First-principles data

Within vdW-DF2, TaCl5 adsorbed on bare Co(0001) (coverage 1.19 per nm², intact) (remark: the same calculation in r2SCAN+rVV10 missed its lab check) is found to have a ΔE$_{ads}$ (negative means binding) of -1.18 eV.

gaseous CCl⁺ (singlet, cation of: chloromethylidyne radical) was studied in ωB97X-D3(BJ), where its zero-point vibrational energy (ZPVE) equals 0.076 eV and its harm. freq. equals 1231 cm⁻¹.

Within optB88-vdW//rev-vdW-DF2, SiClN(C(CH$_3$)(NCH(CH$_3$)$_2$))(CH(CH$_3$)$_2$)* → iPr-amd* + SiCl* on the Ni-terminated δ-Ni$_2$Si(100) surface (axes b < a < c) (iPr-amd: N,N'-diisopropylacetamidinate) (remark: not checked against measurements) is found to have an energy change of the surface reaction, each species adsorbed on its own of 0.13 eV.

Within ωB97M-V//ωB97X-D3(BJ), gaseous W(CO)(N2)⁺ (sextet, cation of: carbonyl(dinitrogen)tungsten) is found to have an electronic energy of the quartet relative to the sextet of 0.47 eV.

Within scalar-relativistic ωB97M-V, a pair of neutral Ge and I atoms in vacuum (head-on approach along the lowest potential curve found, at the stated c.m. energy) (remark: not checked against measurements) is found to have a minimum approach distance at an energy of 1000 eV of 0.661 Å and a minimum approach distance at an energy of 3000 eV of 0.4679 Å.

the layered Ruddlesden-Popper perovskite Ca$_2$TiO$_4$ (Pbca (No. 61), (001) film strained biaxially by -2%) was studied in r2SCAN+rVV10 (remark: not checked against measurements), where its O contribution to the valence band maximum equals 0.97 and its proportion of the conduction band edge derived from titanium states equals 0.96.

A vacancy of Zn in InGaZnO4 (P2/m) (with its cations ordered, net spin 0 μB at charge 0 and 1 μB at charge -1, in a metastable form at charge 0) was studied in HISS (remark: one charge is never the lowest (negative U); may be a broken-symmetry spin state; this method missed its lab check), where its (0/-) CTL above the VBM equals 1.26 eV and its (0/-) CTL below the CBM equals 2.78 eV.

Within ωB97M-V//ωB97X-D3(BJ), the gas-phase dissociation GaMe2(nPr)⁺ → GaMe2 + nPr⁺ (rearranged) (remark: not checked against measurements) is found to have an energy change on dissociation at 0 K of 2.10 eV.

Within r²SCAN, polar orthorhombic (Pca21) HfO$_2$ with Ba on 9.38% of the cation sites and compensating vacancies on 4.69% of the O sites (no applied stress, random alloy modelled by one Hf$_{29}$Ba$_3$O$_{61}$ SQS, single-domain, axis convention: 1 the longest axis, 3 parallel to P on the fluorite-referenced branch) (remark: not checked against measurements; a more distorted form of the stress-free polar phase is lower) is found to have a d$_{33}$ of -3.4 pm/V, a d$_{31}$ of -5.2 pm/V, a d$_{32}$ of -3.6 pm/V, a d$_{15}$ of -5.2 pm/V, a d$_{24}$ of 3.5 pm/V and a d$_{33,f}$ with in-plane substrate clamping, along c of -5.92 pm/V.

An O atom (bonded to C and Hf; accepting an H bond from O; one of 3 alike) of intact adsorbed Hf(OMe)4 on hydroxylated α-Al2O3(0001), with 15.3 bridging OH per nm² (coverage 0.73 per nm²) was studied in r2SCAN ΔSCF on r2SCAN+rVV10 geometries (remark: its lab check passed, but had no case like this), where its E$_B$(O 1s) (adsorbate-free surface E$_{vac}$ = 0, calibrated to one experimental line) equals 535.08 eV, its oxygen 1s core-electron binding energy shift (ΔCEBE) from the same level in the substrate equals 0.84 eV, its initial-state contribution to the O 1s core-level shift relative to the substrate peak equals 0.59 eV and its O 1s final-state shift vs. the substrate line equals 0.25 eV.

the gas-phase silylation SiHCl3 + SiHCl3 → SiHCl2SiCl3 + HCl was studied in transition-state theory with Eckart tunneling on CCSD(T)//ωB97X-D3(BJ) (remark: not checked against measurements), where its log10 of the high-pressure-limit rate constant (cm³ molecule⁻¹ s⁻¹) at 100 °C equals -54.7, its log10 of the high-pressure-limit rate constant (cm³ molecule⁻¹ s⁻¹) at 200 °C equals -46.2, its log10 of the high-pressure-limit rate constant (cm³ molecule⁻¹ s⁻¹) at 300 °C equals -40.6 and its log10 of the high-pressure-limit rate constant (cm³ molecule⁻¹ s⁻¹) at 400 °C equals -36.7.

A surface Si atom (bonded to 3 N, and to F of the adsorbate; 1.8 Å below the adsorbate-free surface's top heavy atom; Si-N 1.73 to 1.76 Å, Si-adsorbate F 1.61 Å) beside reacted F2 (split into 2 × F (on Si)) on a-Si$_3$N$_4$ surface at coverages of 4.3 nm⁻² for NH$_2$ and 4.3 nm⁻² for NH (coverage 0.86 × 10¹⁴ cm⁻²) was studied in r2SCAN ΔSCF on r2SCAN+rVV10 geometries (remark: its lab check passed, but had no case like this; one small patch, and a learned potential made the glass; the surface is metastable, as it has a lower form; other products may be lower), where its E$_B$(Si 2p3/2) (adsorbate-free surface E$_{vac}$ = 0, calibrated to one experimental line) equals 105.90 eV, its silicon 2p3/2 core-electron binding energy shift (ΔCEBE) from the same level in the substrate equals 0.67 eV, its initial-state contribution to the Si 2p3/2 core-level shift relative to the substrate peak equals 0.41 eV and its Si 2p3/2 final-state shift vs. the substrate line equals 0.26 eV.

the elementary step CH$_3$NH* + * → CH$_3$N* + H* on Mo(110) was studied in RPBE//rev-vdW-DF2 (remark: not checked against measurements), where its energy change of the surface reaction, each species adsorbed on its own equals -0.96 eV.

An O atom (bonded to 4 In; 3.94 Å from the defect) at an O vacancy (charge +2; the missing O was bonded to 4 In; nearest metals In at 2.2 Å, In at 2.4 Å, In at 2.4 Å, In at 2.7 Å and In at 4.0 Å) in amorphous In2O3 was studied in r²SCAN (remark: such values missed their lab check; a learned potential made the glass), where its nuclear quadrupole coupling constant C_Q of ¹⁷O equals -2.37 MHz and its asymmetry η$_Q$ of the quadrupole coupling tensor equals 0.10.

a freestanding (001)-oriented monoclinic ZrO$_2$ (P21/c) thin film with a thickness of 6 cation layers (1×2 surface cell, no adsorbates) was studied in PBEsol on r2SCAN+rVV10 geometries (remark: not checked against measurements), where its surface energy (mean of both faces) equals 1.43 J/m², its relative energy with the bulk monoclinic (P21/c) phase set to zero equals 400.0 meV per cation and its unsigned vacuum potential jump ΔV$_{vac}$ between opposite faces equals 0.00 eV.

Within LC-ωPBE-D3(BJ)/SMD//B3LYP-D4, Si–N bond cleavage by HF together with H$_3$O⁺ in the silicon nitride cluster model SiF$_3$-NH$_2$ in aqueous solution (associative mechanism, not the lowest pathway located, 3 additional explicit waters, preformed etchant complex at 1 mol/L) (remark: this method missed its lab check; ωB97M-V's Si-N barriers are far below those from measured etch rates) is found to have a free energy of activation ΔG$_{act}$ (25 °C, max. rise from reactants or any prior minimum) of 85.7 kJ mol⁻¹.

Within HISS, F at an interstitial site in amorphous In-Ga-Zn oxide (In:Ga:Zn = 1:2:1 at. ratio) (at a site where it rests at charge -1 as a fluoride ion, with F bonded to Ga at 2.11 Å, Zn at 2.12 Å, Ga at 2.34 Å, In at 2.49 Å, Fermi level at the conduction band minimum, against ½F2) (remark: a learned potential made the glass; not checked against measurements; one site in one model) is found to have an E$_f$ (q = -1) of -3.59 eV.

The reaction HfCpCl3 → C5H4Cl3Hf* + H* (by C-H scission; HfCpCl3 = trichloro(cyclopentadienyl)hafnium) on bare Pt(111) (1.07 nm² cell, gas at 10 Pa) was studied in transition-state theory on rev-vdW-DF2//r2SCAN+rVV10 (remark: this method missed its lab check on sticking probabilities; assumes that the H is carried off; its electronic state is in doubt; with estimated vibrations), where its log10(r$_{net}$ / s⁻¹) per site at 150 °C, competing reactions neglected equals 4.1, its log10(r$_{net}$ / s⁻¹) per site at 250 °C, competing reactions neglected equals 4.1, its log10(r$_{net}$ / s⁻¹) per site at 350 °C, competing reactions neglected equals 3.8 and its log10(r$_{net}$ / s⁻¹) per site at 450 °C, competing reactions neglected equals 3.2.

An O atom (bonded to 1 In, 1 Ga and 1 Zn; 3.69 Å from the defect) at an O vacancy (charge +2; the missing O was bonded to 1 In, 1 Ga and 1 Zn; nearest metals In at 2.4 Å, Zn at 2.4 Å, Ga at 3.2 Å, Ga at 3.3 Å and In at 3.4 Å) in amorphous indium gallium zinc oxide with an atomic ratio of In:Ga:Zn = 1:3:2 was studied in LAK on r2SCAN geometries (remark: such values missed their lab check; a learned potential made the glass; includes a lasting rearrangement of the glass), where its nuclear quadrupole coupling constant C_Q of ¹⁷O equals 5.07 MHz.

Within rev-vdW-DF2//PBE0-D3(BJ), the gas-phase reaction Zn(C2H5)(hfac) → Zn + CH3CH2OC(CF3)CHC(CF3)O (hfac: hexafluoroacetylacetonate) (remark: not checked against measurements) is found to have a ΔH_298K of reaction of 157.8 kJ mol⁻¹.

Within r2SCAN+rVV10, a freestanding ($\bar{1}$11)-oriented monoclinic HfO$_2$ (P21/c) thin film with a thickness of 5 cation layers (ε$_∥$ = -1.5% (biaxial), no surface passivation) (remark: not checked against measurements) is found to have an in-plane stress σ along the 6.59 Å cell vector (bulk reference at the same strain, + tensile, − compressive) of -6.72 GPa, an in-plane stress perpendicular to the 6.59 Å cell edge in the bulk crystal at the same strain (tensile positive) of -7.86 GPa, a magnitude of the in-plane shear stress along the 6.59 Å cell edge in the bulk crystal at the same strain of 0.92 GPa, a surface stress along the 6.59 Å cell edge (tensile positive) of 3.83 N/m, a surface stress f$_⊥$ (perpendicular to the 6.59 Å cell edge, positive for tension) of 2.48 N/m and a magnitude of the surface shear stress along the 6.59 Å cell edge of 0.13 N/m.

the gas-phase dissociation C4F10⁺ → n-C3F7⁺ + CF3 (parent molecule: decafluorobutane) was studied in ωB97M-V//ωB97X-D3(BJ) (remark: not checked against measurements), where its energy change on dissociation at 0 K equals 0.95 eV.

Within r²SCAN, La,Ge-codoped polar orthorhombic (Pca2_1) ZrO$_2$ with La on 12.5% and Ge on 6.25% of the cation sites and compensating vacancies on 3.12% of the O sites (no applied stress, random alloy modelled by one Zr$_{26}$La$_4$Ge$_2$O$_{62}$ SQS, single-domain, axis convention: 1 the longest axis, 3 parallel to P on the fluorite-referenced branch) (remark: not checked against measurements; the polar phase is strongly distorted; a more distorted form of the stress-free polar phase is lower) is found to have a d$_{33}$ of -0.7 pm/V, a d$_{31}$ of -3.3 pm/V, a d$_{32}$ of -1.0 pm/V, a d$_{15}$ of 0.3 pm/V, a d$_{24}$ of 17.1 pm/V and a d$_{33,f}$ with in-plane substrate clamping, along c of -2.00 pm/V.

A free-standing 1.12 nm thick (10-10) film of MoP (P-6m2) (8 atomic layers, unlike faces with the top one P-terminated, with 9.7 H atoms/nm² adsorbed in an ordered layer on the top face, 300 K, current along [1-210]) was studied in PBEsol on rescaled r2SCAN geometries (remark: not checked against measurements), where its ballistic conductance divided by width (G$_b$/W) equals 7.49 G₀/nm, its ballistic electrical conductance divided by cross-section area equals 0.521 ×10¹⁵ S/m², its Sharvin conductance per unit area relative to the bulk value equals 0.830, its bulk-normalized conductivity (CRTA, same τ as bulk) equals 0.578 and its ballistic conductance normalized to the clean-film value in the same crystallographic direction equals 0.922.

an antiparallel bilayer of SnS2 on HfS2 in AbC AcB stacking (sites lettered from the bottom, anions in capitals, strained to a common lattice) was studied in rev-vdW-DF2 (remark: not checked against measurements), where its change in electrostatic potential from the bottom vacuum to the top vacuum equals 5.8 mV, its interlayer shear mode of rigid layers equals 17.3 cm⁻¹ and its interlayer breathing frequency ω$_{LB}$ in the rigid-layer model equals 33.1 cm⁻¹.

The reaction 1/2 F2(g) → F(surface) on initially bare NiAl(110), after adsorbing 1.1 F per nm² (0.92 nm² cell) was studied in r2SCAN+rVV10 (remark: this method missed its lab check), where its mean energy of reaction for building up this coverage from zero equals -3.80 eV.

Within ωB97X-D3(BJ), gaseous MoO2Cl2(NHMe2) (name: dichloro(dimethylamine)dioxomolybdenum) is found to have a distance from central Mo to ligand O of 1.670 Å, a minimum center–ligand bond length r(Mo–Cl) of 2.283 Å, a longest Mo–Cl distance from the central atom to a ligand of 2.344 Å, a Mo–N distance of 2.290 Å, a Cl–Mo–Cl angle of 90 degrees and a smallest chlorine–molybdenum–nitrogen angle of 77 degrees.

Within r²SCAN, Cl migration by the interstitial mechanism in TiAl3 (I4/mmm) (at the highest saddle for diffusion in three dimensions, Cl next to 3 Al and 2 Ti, host Al displaced off the lattice sites) is found to have a lower local-mode energy ħω_⊥ of chlorine transverse to the path (frozen host) of 30 meV and a vibrational quantum of Cl for the higher of two modes orthogonal to the reaction coordinate (rigid host) of 55 meV.

Within rev-vdW-DF2//r2SCAN+rVV10, the reaction Hf* + 4 F* + 2 Sn(acac)2(g) → Hf vacancy + HfF2(acac)2(g) + 2 SnF(acac)(g) at a top Hf atom (originally bonded to 6 F) on amorphous HfF4 (1.39 nm² cell) (remark: r2SCAN+rVV10 missed its lab check on which materials etch; one site of one small amorphous model) is found to have a total reaction energy per atom removed of 1.35 eV.

Within ωB97M-V/SMD//B3LYP-D4, the aqueous cleavage of the Si-N bond of Si(NH2)3-NHBH2 (a cluster model of SiBN) by HF2⁻ (3 further explicit waters, etchant at 1 mol/L, associative path) (remark: this method missed its lab check) is found to have a ΔE$_{elec}$ of the reactant complex vs. separated reactants of -47.2 kJ mol⁻¹, an electronic energy ΔE of the first TS (formation of the silicon-fluorine bond) with the isolated reactants as zero of -38.7 kJ mol⁻¹, an electronic energy of the first intermediate (adduct) relative to the separated reactants of -102.4 kJ mol⁻¹, an E$_{el}$(TS2, H transfer) − E$_{el}$(separated reactants) of 0.0 kJ mol⁻¹, an E$_{el}$(INT2, adduct) − E$_{el}$(separated reactants) of -20.8 kJ mol⁻¹ and an electronic energy of TS3 (Si–N bond cleavage and H transfer) relative to separated reactants of 0.9 kJ mol⁻¹.

the solution-phase reaction CH$_3$C(O)OOH + SiH$_2$(OH)(PH$_2$) → CH$_3$COOH + SiH$_2$(OH)(OPH$_2$) (solvent: water) (1 M undissociated species in pure water, implicit solvent only) was studied in LC-ωPBE-D3(BJ)/SMD//B3LYP-D4 (remark: checked against only a few measurements), where its free-energy change ΔG from reactants to products at 25 °C equals -394.1 kJ mol⁻¹.

Within detailed balance with unit sticking on r2SCAN+rVV10//rev-vdW-DF2, WOF4 adsorbed on Si-terminated tetragonal WSi2(112) (remark: the same calculation in rev-vdW-DF2 missed its lab check on binding energies) is found to have a log10(k$_{des}$/s⁻¹) at 200 °C of 10.1, a log10(k$_{des}$/s⁻¹) at 300 °C of 11.1 and a log10(k$_{des}$/s⁻¹) at 400 °C of 11.7.